Simulation summary

formula	symmetry	system	method	remark	compression modulus [GPa]	experiment
LaCuSb2O7Cl	P4/mmm	-	SevenNet-l3i5 (machine-learned potential)	-	129	-
Cr3Fe	Pm-3n	-	DFT-r2SCAN	doubtful	286	-
orthorhombic Y₂AlSi	#38	-	DFT-PBEsol	-	81	-
LaZrPt2Ge2	P-3m1	-	MACE-MPA-0 (machine-learned potential)	-	105	-
trigonal CaPb₂Te₃	#164	lattice fixed to that of SrPb₂Te₃	DFT-r2SCAN	-	33	-
TlCu2BiCl6	R-3	-	SevenNet-0 (machine-learned potential)	-	20	-
cubic GeTe	Fm-3m	at 2 GPa	r2SCAN+rVV10	-	64	GeTe (R3m) at ambient pressure: bulk modulus 49.9 GPa
trigonal Hf₆AlGaN	#156	lattice fixed to that of Hf₆InGaN	PET-OMat-S (machine-learned potential)	-	112	-
CaIn3	Pm-3m	-	DFT-PBEsol	-	44	-
orthorhombic Ru₆Ga₅P	#71	-	DFT-PBEsol	-	232	-
HfTiIn4Al6	I-42m	-	PET-MAD-S 1.6 (machine-learned potential)	-	79	-
trigonal RbNaIrF₆	#149	-	DFT-r2SCAN	-	24	-